Calculations on an H atom (neighbours Ga at 1.58 Å (which has 3 O), Zn at 1.89 Å (3 O); nearest O at 2.60 and 2.63 Å) at an O vacancy holding one H (charge -1; as H on metal; the missing O was bonded to 2 Ga and 1 Zn; nearest metals Zn at 1.8 Å, Ga at 1.9 Å, Ga at 2.1 Å, Zn at 2.7 Å and Ga at 3.4 Å) in a-GaZnO (Ga:Zn = 1:2) with r2SCAN (remark: such values missed their lab check, which had only other elements; a learned potential made the glass; metals trap two of the electrons, and in HSE06 such forms are almost never as stable as charge +1) yield a ²H NMR quadrupolar coupling parameter C_Q of 0.076 MHz and a quadrupolar asymmetry of 0.19.